{"formula": "In-Ga-Zn oxide (amorphous, 1:2:1 metal atomic ratio)", "case": "Ga atom (bonded to 4 O at 1.83 to 1.91 Å) (the higher in coupling of 2 such), pristine, quenched model 3", "xc": "DFT (r2SCAN)", "remark": "such values missed their lab check; a learned potential made the glass", "⁷¹Ga quadrupolar coupling constant C_Q [MHz]": 22.3, "ηQ": 0.23}